Calculated properties

Task: estimate the r2SCAN+D3(BJ) result for C₁₀H₇Sb₃ [P-1].
Answer: E_f 0.34 eV atom⁻¹

Task: estimate the r²SCAN result for the zirconium vanadium sulfide ZrV₂S [Cmcm].
Answer: E_f -0.82 eV atom⁻¹

Task: estimate the HSE06 result for the Y-Fe-Ga compound YFeGa₅ [P4/mmm] (remark: doubtful: it includes the strain energy of another functional's geometry).
Answer: E_f -0.23 eV atom⁻¹

Task: estimate the PET-MAD-S 1.6+D3(BJ) (machine-learned potential) result for CaMgSi₂P₄ [I-4].
Answer: E_f -0.62 eV atom⁻¹

Task: estimate the MS-PBEl result for Fe2MnNi [Fm-3m].
Answer: E_f 0.13 eV atom⁻¹

Q: What does r²SCAN give for CuCdF5 [C2/m] (remark: doubtful: it includes the strain energy of another functional's geometry)?
A: The E_f is -1.95 eV atom⁻¹.

Q: What does HSE06 give for LiMgBN2 [I-4m2]?
A: The E_f is -0.97 eV atom⁻¹.

Q: What does PET-OMAD-S (machine-learned potential) give for W₃Se₅Te [Cm] (remark: doubtful: it includes the strain energy of another functional's geometry)?
A: The E_f is -0.48 eV atom⁻¹.

Q: What does SevenNet-l3i5 (machine-learned potential) give for RuGaCl6 [R-3]?
A: The E_f is -0.68 eV atom⁻¹.

Task: estimate the PET-MAD-S 1.6 (machine-learned potential) result for Ta2AlC MAX phase [P63/mmc].
Answer: E_f -0.62 eV atom⁻¹

Task: estimate the r2SCAN+rVV10 result for Sb₄S₃ [R-3m].
Answer: E_f -0.19 eV atom⁻¹

Task: estimate the r²SCAN result for the copper cadmium indium sulfide CuCd₂InS₄ [Cm].
Answer: E_f -0.69 eV atom⁻¹

Q: What does WC give for Fe6GaGe [P4/mmm]?
A: The E_f is -0.13 eV atom⁻¹.

Task: estimate the HSE06 result for the Mo-Ru-Zn compound Mo₃Ru₄Zn [R-3m].
Answer: E_f 0.10 eV atom⁻¹

Q: What does mBEEF give for the Zr-Ni-Pd compound Zr₂NiPd [Pmc2₁] (remark: doubtful: it includes the strain energy of another functional's geometry)?
A: The E_f is -0.62 eV atom⁻¹.

Task: estimate the PBEsol result for the rhenium cobalt germanide ReCoGe [P-62m].
Answer: E_f 0.04 eV atom⁻¹